DFT results

* Rb₃BaZn₂F₉ (P3̄m1, #164): r2SCAN meta-GGA field gradient Vzz (Ba) -20.8 ×10²¹ V/m², field gradient's asymmetry (Ba) 0.00, quadrupole coupling size (Ba) 119 MHz, highest NQR line (Ba) 59.4 MHz, field gradient Vzz (Zn) 0.52 ×10²¹ V/m², field gradient's asymmetry (Zn) 0.00
* Ta₄Nb₃Pd (P4/mmm, #123): r2SCAN meta-GGA field gradient Vzz (Pd) -8.27 ×10²¹ V/m², field gradient's asymmetry (Pd) 0.00, quadrupole coupling size (Pd) 132 MHz, highest NQR line (Pd) 39.6 MHz
* YBiSn₂O₇ (Imma, #74): r2SCAN meta-GGA field gradient Vzz (Y) -11.3 ×10²¹ V/m², field gradient's asymmetry (Y) 0.15, field gradient Vzz (Bi) -20.8 ×10²¹ V/m², field gradient's asymmetry (Bi) 0.02, quadrupole coupling size (Bi) 212 MHz, highest NQR line (Bi) 35.4 MHz
* Li₂AgPS₄ (Pmn2₁, #31): r2SCAN meta-GGA field gradient Vzz (P) 0.173 ×10²¹ V/m², field gradient's asymmetry (P) 0.39
* La₄Te₂S₃ (Cmce, #64): r2SCAN+rVV10 field gradient Vzz (Te) 7.72 ×10²¹ V/m², field gradient's asymmetry (Te) 0.66
* LaIr₂Ge₂ (P4/nmm, #129): r2SCAN meta-GGA field gradient Vzz (La) 4.06 ×10²¹ V/m², field gradient's asymmetry (La) 0.00, quadrupole coupling size (La) 20.2 MHz, highest NQR line (La) 4.33 MHz
* Sc₃Ru₃GeAs₂ (P6̄2m, #189): r2SCAN meta-GGA field gradient Vzz (Sc) -1.85 ×10²¹ V/m², field gradient's asymmetry (Sc) 0.52, quadrupole coupling size (Sc) 9.85 MHz, highest NQR line (Sc) 2.05 MHz, field gradient Vzz (Ru) 2.71 ×10²¹ V/m², field gradient's asymmetry (Ru) 0.23
* Ti2Pt3Cu2 (C2/m): r2SCAN meta-GGA field gradient Vzz (Ti) 2.46 ×10²¹ V/m², field gradient's asymmetry (Ti) 0.02, quadrupole coupling size (Ti) 14.7 MHz, highest NQR line (Ti) 3.15 MHz, field gradient Vzz (Cu) -2.57 ×10²¹ V/m², field gradient's asymmetry (Cu) 0.48
* Cu3SiSeS3 (Cm): r2SCAN meta-GGA field gradient Vzz (Si) 0.28 ×10²¹ V/m², field gradient's asymmetry (Si) 0.25, field gradient Vzz (Se) 21.7 ×10²¹ V/m², field gradient's asymmetry (Se) 0.24
* Y3ScMg4 (P4/mmm): r2SCAN meta-GGA field gradient Vzz (Sc) 0.43 ×10²¹ V/m², field gradient's asymmetry (Sc) 0.00, quadrupole coupling size (Sc) 2.27 MHz, highest NQR line (Sc) 0.486 MHz
* YZnSi (I4₁md, #109): r2SCAN meta-GGA field gradient Vzz (Y) 0.57 ×10²¹ V/m², field gradient's asymmetry (Y) 0.56, field gradient Vzz (Zn) 2.79 ×10²¹ V/m², field gradient's asymmetry (Zn) 0.13, quadrupole coupling size (Zn) 8.22 MHz, highest NQR line (Zn) 2.46 MHz
* La₂IrPd₃Al₄ (P4̄m2, #115): r2SCAN meta-GGA field gradient Vzz (La) 2.84 ×10²¹ V/m², field gradient's asymmetry (La) 0.51, quadrupole coupling size (La) 14.1 MHz, highest NQR line (La) 2.95 MHz
* C₁₈H₃₀Ni₂O₂₄Zn (C2, #5): r2SCAN+U+rVV10 field gradient Vzz (Zn) 3.34 ×10²¹ V/m², field gradient's asymmetry (Zn) 0.40, quadrupole coupling size (Zn) 9.84 MHz, highest NQR line (Zn) 2.86 MHz, field gradient Vzz (Ni) -2.17 ×10²¹ V/m², field gradient's asymmetry (Ni) 0.42
* ZnFeSnO₄ (P4₁22, #91): r2SCAN+U field gradient Vzz (Sn) -3.58 ×10²¹ V/m², field gradient's asymmetry (Sn) 0.65
* ordered Ti₂Ge₀.₅Si₀.₅N (P6̄m2, #187): r2SCAN meta-GGA field gradient Vzz (N) 0.12 ×10²¹ V/m², field gradient's asymmetry (N) 0.00, quadrupole coupling size (N) 0.059 MHz, highest NQR line (N) 0.044 MHz
* La2Co2Zn2C (C2/m): r2SCAN meta-GGA field gradient Vzz (La) 4.81 ×10²¹ V/m², field gradient's asymmetry (La) 0.04, quadrupole coupling size (La) 24.0 MHz, highest NQR line (La) 5.14 MHz, field gradient Vzz (Co) -1.92 ×10²¹ V/m², field gradient's asymmetry (Co) 0.63